DFT results

* LaCu3Se3 [P-31m]: HSE06 theoretical direct gap E$_{g}$^dir 2.08 eV, theoretical band gap with SOC 1.78 eV
* La$_{6}$BiSb$_{2}$Se$_{3}$ [C2/m, monoclinic]: r2SCAN+rVV10 centroid of the occupied Se 4p PDOS (E$_{F}$ = 0) -4.31 eV